{"formula": "SrLaAgIn(1 1 0) surface", "sg": "F-43m", "case": "8.2 Å thick film", "xc": "DFT (PBEsol)", "vacuum work function [eV]": 3.18}
{"formula": "Ti5Te", "sg": "Cmmm", "case": "(100) surface, 8.1 Å film", "xc": "HSE03", "vacuum work function [eV]": 3.88}
{"formula": "Mg2Pd3Zn(1 1 0) surface", "sg": "P4/mmm", "case": "8.4 Å thick film", "xc": "DFT (PBEsol)", "vacuum work function [eV]": 4.16}
{"formula": "TiNbSi4(1 1 0) surface", "sg": "F222", "case": "4.1 Å thick film", "xc": "DFT (PBEsol)", "vacuum work function [eV]": 4.21}
{"formula": "LaPdSn2(1 0 0) surface", "sg": "Cmcm", "case": "11.2 Å thick film", "xc": "DFT (r2SCAN)", "vacuum work function [eV]": 3.72}
{"formula": "LiSbS(0 1 0) surface", "sg": "P2_1/m", "case": "19.6 Å thick film", "xc": "HISS+SOC", "remark": "doubtful", "vacuum work function [eV]": 4.47}
{"formula": "La5FeAg2(0 1 0) surface", "sg": "Pbam", "case": "12.2 Å thick film", "xc": "hybrid DFT (HSE06)", "vacuum work function [eV]": 3.03}
{"formula": "Nb2IrAl3", "case": "(10-10) film, about 9 Å thick (on the ordered crystal's own axes), with Co for the outermost Al", "xc": "hybrid DFT (HSE06)", "remark": "doubtful", "vacuum work function [eV]": 3.97}
{"formula": "CoPt3(1 0 0) surface", "sg": "I4/mmm", "case": "3.8 Å thick film", "xc": "DFT (PBEsol)", "vacuum work function [eV]": 5.56}
{"formula": "Ir3Sn4", "case": "(10-11) thin film, around 7 angstroms thick, outermost tin swapped out for germanium", "xc": "DFT (r2SCAN)", "vacuum work function [eV]": 4.77}
{"formula": "Ir4Rh(10-11) surface", "sg": "R-3m", "case": "9.3 Å thick film", "xc": "mBEEF", "vacuum work function [eV]": 5.41}
{"formula": "Mg2TaN3(0 1 0) surface", "sg": "C2/m", "case": "4.6 Å thick film", "xc": "WC", "vacuum work function [eV]": 4.75}
{"formula": "Sc2PtPdGa4", "case": "(010) thin film, ≈8-Å-thick layer, indices in the ordered crystal's lattice basis", "xc": "vdW-DF-C09", "vacuum work function [eV]": 4.18}
{"formula": "YNi2Cu4", "case": "(101) thin film, thickness ≈ 8 Å, indices referred to the ordered cell, Pd substituted for the outermost Cu", "xc": "DFT (PBEsol)", "vacuum work function [eV]": 4.88}
{"formula": "ordered InP0.25As0.75(10-10) surface", "sg": "R-3m", "case": "5.7 Å thick film", "xc": "DFT-LDA", "vacuum work function [eV]": 4.65}
{"formula": "Ti7Rh(1 0 0) surface", "sg": "Immm", "case": "6.1 Å thick film", "xc": "DFT (PBEsol)", "vacuum work function [eV]": 3.53}
{"formula": "Co8Ga(0 0 1) surface", "sg": "I4/mmm", "case": "7.0 Å thick film", "xc": "DFT (PBEsol)", "vacuum work function [eV]": 4.74}
{"formula": "CaHg", "case": "(110) film, about 10 Å thick", "xc": "DFT (PBEsol)", "vacuum work function [eV]": 3.28}
{"formula": "CrCu8(0 0 1) surface", "sg": "I4/mmm", "case": "3.6 Å thick film", "xc": "HSEsol", "remark": "doubtful", "vacuum work function [eV]": 4.49}
{"formula": "Fe2Rh3Cu(10-10) surface", "sg": "P-3m1", "case": "10.8 Å thick film", "xc": "hybrid DFT (HSE06)", "vacuum work function [eV]": 4.31}
{"formula": "Sc5Ir4In", "sg": "P4/mmm", "case": "(110) surface, 6.6 Å film", "xc": "optB88-vdW", "vacuum work function [eV]": 3.53}
{"formula": "HfV6Ge6(10-11) surface", "sg": "P6/mmm", "case": "11.7 Å thick film", "xc": "DFT (PBEsol)", "vacuum work function [eV]": 4.46}
{"formula": "Sc6SiSe5(0 1 0) surface", "sg": "C2/m", "case": "17.2 Å thick film", "xc": "DFT (r2SCAN)", "vacuum work function [eV]": 2.92}
{"formula": "ThCr2Si2-type BaRu2As2", "sg": "I4/mmm", "case": "(101) surface, 7.8 Å film", "xc": "rev-vdW-DF2", "vacuum work function [eV]": 4.26}